Computed values

| Compound | Symmetry | System | Theory | Calculated band gap [eV] | measured |
|---|---|---|---|---|---|
| orthorhombic Ca<sub>2</sub>O<sub>4</sub>Sn | Cmce, #64 | - | rev-vdW-DF2 | 3.10 | Ca2O4Sn (Pbam): band gap = 5.05 eV |
| LaNi2As2 | I4/mmm | +1.5% biaxial strain in the (001) plane | GGA-PBEsol | 0.00 | - |
| cubic IrPS | P2<sub>1</sub>3, #198 | +3.6% uniaxial strain along [001], other dimensions held | r2SCAN+rVV10 | 2.13 | - |
| tetragonal IrNb | P4/mmm, #123 | -1.6% biaxial strain in the (110) plane | PBEsol+DMFT | 0.00 | unstrained IrNb (phase not stated): band gap = 0 eV (a metal, no gap) |